Simulation summary

MgAlInS2Te2 in C2, on the lattice of CdAlInS2Te2 | mBJ | calculated bandgap: 2.2 eV
In7P4As3 in No. 160, ordered R3m structure with 43% unlike-atom pairs | GW (G0W0 from r2SCAN) | calculated bandgap: 0.8 eV
Sn3Cl8 in P21/c | HSE06 | calculated bandgap: 2.8 eV
Ag3P11 in No. 8, under biaxial strain of -4.5% in the (001) plane, other dimensions fixed | PBE0 | calculated bandgap: 2.0 eV
Cu4InGaAl2S8 in No. 38, uniaxial strain ε = +1% along [100] | HSE06 | calculated bandgap: 1.9 eV
Na2CrO4 (sodium chromate) in No. 148, ε_biax = +1% in the (0001) plane | PBEsol | calculated bandgap: 3.0 eV
In4Ga2AlAs7 in No. 5, ε_biax = +1.6% in the (001) plane | rev-vdW-DF2 | calculated bandgap: 0.0 eV
ZnCl2 (zinc chloride), freestanding sheet, in-plane εxx = εyy = +1.5% | LDA | calculated bandgap: 4.4 eV
In2Al5GaTe4S4 in No. 8, ε_biax = +3.6% in the (100) plane | PBEsol+D3(BJ) | calculated bandgap: 0.3 eV
BaTiPb2O6 in No. 99 | LDA (remark: doubtful: the gap is so narrow that the bands may be crossed or inverted) | calculated bandgap: 0.1 eV
Co5PtCu in No. 107 | HSE12 | calculated bandgap: 0.0 eV
FeGaAl in No. 107, at a pressure of 4 GPa | HSE06 | calculated bandgap: 1.0 eV
In2Ga2GeO8 in C2/m, -2% biaxial strain in the (001) plane | HSE06@PBE | calculated bandgap: 3.5 eV
Pt4S3Se3Te2 in No. 8 | MS1 | calculated bandgap: 0.0 eV
Cd3STe2 in No. 44, ε_biax = -1% in the (001) plane | DD-RSH-CAM | calculated bandgap: 1.4 eV
CdPd2Zn in No. 225 | rMS-RPBEl | calculated bandgap: 0.0 eV